Calculated properties

| Compound | System | Method | Remark | Result |
|---|---|---|---|---|
| aqueous cleavage of the Si-Si bond of Si(OSiH3)3-SiH3 (a cluster model of silicon under its native oxide) by F⁻ | 3 additional explicit water molecules, 1 M etchant, associative mechanism | ωB97M-V/C-PCM//B3LYP-D4 | this method missed its lab check; in ωB97M-V/SMD it lies below a neighboring minimum, so is no barrier from that side | Gibbs energy of the first transition state relative to the separated reactants (Si-F forms, 25 °C) 37.2 kJ/mol |
| the aqueous cleavage of the Si-N bond of Si(OH)3-NHSi(OH)3 (a cluster model of silicon nitride) by HF with H3O⁺ | 3 further explicit waters, etchant at 1 mol/L, its parts already together, associative path | ωB97M-V/SMD//B3LYP-D4 | this method missed its lab check; in ωB97M-V/SMD it lies below a neighboring minimum, so is no barrier from that side | Gibbs energy of the first transition state relative to the separated reactants (Si-F forms and 2 H transfers, 25 °C) 15.9 kJ/mol |
| the aqueous cleavage of the Si-C bond of SiF3-CH3 (a cluster model of a low-k organosilicate) by OH⁻ | 4 further explicit waters, etchant at 1 mol/L, associative path | DLPNO-CCSD(T)/CBS//B3LYP-D4 plus ωB97M-V/SMD solvation | this method missed its lab check; in ωB97M-V/SMD it lies below a neighboring minimum, so is no barrier from that side | Gibbs energy of the first transition state relative to the separated reactants (Si-O forms and H transfer, 25 °C) 33.9 kJ/mol |
| aqueous cleavage of the Sn-O bond of Sn(CH3)(OH)2-OSn(OH)2CH3 (a cluster model of a tin-oxo resist) by F⁻ | extra explicit waters: 3, etchant: 1 M, path: new group binds to the metal first | ωB97M-V/C-PCM//B3LYP-D4 | this method missed its lab check; in ωB97M-V/SMD it lies below a neighboring minimum, so is no barrier from that side; includes the metal's uptake of water; the metal may hold too few waters; forms with a further bridge, which can be much lower, were left out | Gibbs energy of the first transition state relative to the separated reactants (Sn-F forms, 25 °C) 5.6 kJ/mol |
| H₃PO₄-aided reaction of SiF₃-NH₂ (SiN cluster model) with liquid water to break the Si-N bond | 3 additional explicit water molecules, 1 M etchant, associative mechanism | ωB97M-V/C-PCM//B3LYP-D4 | this method missed its lab check; no saddle was found, so a constrained structure stands in for it | Gibbs energy of the first transition state relative to the separated reactants (Si-O forms, 25 °C) 34.1 kJ/mol |
| neutral aqueous hydrolysis of the Si–N linkage in a Si(NHSiH₃)(OSiH₃)(OH)-NHSiH₃ cluster representing silicon oxynitride | associative pathway in pure water, 3 extra explicit H2O | PBE0-D3(BJ)/SMD//B3LYP-D4 | this method missed its lab check; in ωB97M-V/SMD it lies below a neighboring minimum, so is no barrier from that side | Gibbs energy of the first transition state relative to the separated reactants (Si-O forms and 2 H transfers, 25 °C) 77.5 kJ/mol; Gibbs energy of the second transition state relative to the separated reactants (H transfer, 25 °C) 75.2 kJ/mol; Gibbs energy of the third transition state relative to the separated reactants (Si-N breaks, 25 °C) 28.8 kJ/mol |
| cleavage of the Si–H bond in the Si(OSiH₃)₃–H cluster model of native silicon oxide by NH₂O⁻ in aqueous solution | 3 additional explicit water molecules, 1 M etchant, associative mechanism | ωB97M-V/C-PCM//B3LYP-D4 | this method missed its lab check; in ωB97M-V/SMD it lies below a neighboring minimum, so is no barrier from that side | Gibbs energy of the first transition state relative to the separated reactants (Si-O forms, 25 °C) 34.6 kJ/mol |
| Ge–H bond oxidation in Ge(GeH₃)₂F-H (Ge cluster model) by aqueous HO₂⁻ | reactants plus 3 explicit H2O, etchant conc. 1 M, multistep oxidative route | LC-ωPBE-D3(BJ)/SMD//B3LYP-D4 | this method missed its lab check; no saddle was found, so a constrained structure stands in for it | Gibbs energy of the first transition state relative to the separated reactants (Ge-O forms, 25 °C) 16.3 kJ/mol |
| aqueous Si(OH)₃-CH₂SiH₃ + H₃PO₄ reaction (Si-C cleavage, SiC or SiCO cluster model) | explicit solvation by 3 extra waters, 1 molar etchant, dissociative channel | r2SCAN-D4/SMD//B3LYP-D4 | this method missed its lab check; in ωB97M-V/SMD it lies below a neighboring minimum, so is no barrier from that side | Gibbs energy of the first transition state relative to the separated reactants (H transfer, 25 °C) 125.3 kJ/mol; Gibbs energy of the second transition state relative to the separated reactants (Si-C breaks and H transfer, 25 °C) 114.8 kJ/mol; Gibbs energy of the third transition state relative to the separated reactants (H transfer, 25 °C) 98.2 kJ/mol |
| the aqueous cleavage of the Ge-Si bond of GeH(SiH3)F-SiH3 (a cluster model of SiGe) by HF | 3 further explicit waters, etchant at 1 mol/L, associative path | LC-ωPBE-D3(BJ)/SMD//B3LYP-D4 | this method missed its lab check; in ωB97M-V/SMD it lies below a neighboring minimum, so is no barrier from that side | Gibbs energy of the first transition state relative to the separated reactants (Ge-F forms and 2 H transfers, 25 °C) 35.8 kJ/mol |
| wet-etch step in which aqueous F⁻ breaks the Ge-Si bond of the SiGe cluster model GeH(GeH₃)(SiH₃)-SiH₃ | 3 additional explicit water molecules, 1 M etchant, direct pathway without adduct formation | r2SCAN-D4/SMD//B3LYP-D4 | this method missed its lab check; no saddle was found, so a constrained structure stands in for it | Gibbs energy of the first transition state relative to the separated reactants (Ge-F forms and Ge-Si breaks, 25 °C) 175.3 kJ/mol; Gibbs energy of the second transition state relative to the separated reactants (Ge-O forms, 25 °C) 181.3 kJ/mol |
| aqueous cleavage of the Si-Sb bond of SiH2(OH)-SbH2 (a cluster model of antimony-doped silicon) by HF2⁻ | 3 additional explicit water molecules, 1 M etchant, associative mechanism | ωB97M-V/C-PCM//B3LYP-D4 | this method missed its lab check; the vibrations don't confirm a saddle | Gibbs energy of the first transition state relative to the separated reactants (Si-F forms, 25 °C) 47.3 kJ/mol |